First-principles data

Crystal  Space group  System  Theory  Remark  Result
cubic AlRuTaV  F-43m, cubic  neutral tantalum-site vacancy (v<sub>Ta</sub>), 32-site supercell  PBEsol+DMFT  -  largest lasting moment of a d shell in the paramagnet 2.270 μB; largest instantaneous moment of a d shell 2.712 μB
monoclinic In<sub>8</sub>S<sub>2</sub>Se<sub>5</sub>Te  Pm, monoclinic  isolated sheet, 2L  rVV10  doubtful  electron affinity 4.9 eV
AgIn4AlTe8  P-42m  Sb substituting for Te (next to 1 Ag and 2 In), 1 in 16  DFT-PBEsol  -  substitution energy 0.9 eV
anticotunnite lithium oxide(010) slab  -  9.3 Å thick layer  DFT-HSE06  -  surface energy 0.8 J/m2
Ag2SbTe2Se  Cm  neutral Se-on-Ag antisite, 36-atom cell, from the pure elements  DFT-r2SCAN  doubtful: it includes the strain energy of another functional's geometry  formation energy 0.5 eV
MgGaAlSe3Te  P1  -  rev-vdW-DF2  -  volume 27 Å³/atom
W2Mo3S6Se4  Cm  -  r²SCAN+D3(BJ)  doubtful  mean electron effective mass 0.68 m_e
MgCd2Zn2Se5  R3m  (11-20) surface, 8.3 Å film  HSE03  -  calculated smallest direct gap 2.464 eV
tetragonal AgSnY<sub>2</sub>  P4/mmm, tetragonal  neutral tin-site vacancy (VSn), vs. pure elements, 32 atoms/cell  WC  doubtful: it includes the strain energy of another functional's geometry  formation energy 2.6 eV
tetragonal LiAlO<sub>2</sub> (lithium aluminate)  I4<sub>1</sub>/amd, tetragonal  (110) facet, 9.6 Å thick layer  rigid-ion Morse (force field)  -  surface energy 2.4 J/m2
orthorhombic Mg<sub>2</sub>Pb<sub>3</sub>S<sub>2</sub>Se<sub>3</sub>  Imm2, orthorhombic  -  DFT-r2SCAN  -  mean electron effective mass 0.29 m_e
In4Ga2P5As  Cm  Se substituting for P (site 2 of 5), 1 in 15  DFT-r2SCAN  -  calculated widest gap near the Fermi level 0.998 eV; calculated gap between filled and empty levels 0.000 eV
rhombohedral AlN<sub>7</sub>Sc<sub>6</sub>  R-3, rhombohedral  neutral nitrogen self-interstitial (N<sub>i</sub>), 28-site supercell  DFT-r2SCAN  -  largest shift of a host atom 0.910 Å
rhombohedral barium bismuthate  R-3, rhombohedral  yttrium substitutional on barium (YBa), 1 in every 6 substituted  DFT-r2SCAN  -  lattice constant a 6.151 Å; lattice constant c 15.23 Å; mean distance from the doped site to its 3 nearest neighbours 2.242 Å; change in volume per atom 0.027 %
trigonal Mg<sub>2</sub>P<sub>2</sub>Sr(11-20) slab  P-3m1, trigonal  6.4 Å thick layer  DFT-r2SCAN  -  electron affinity 3.0 eV
tetragonal AgKSe(100) slab  P4/nmm, tetragonal  8.9 Å thick layer  DFT-HSE06  -  calculated band gap 1.5 eV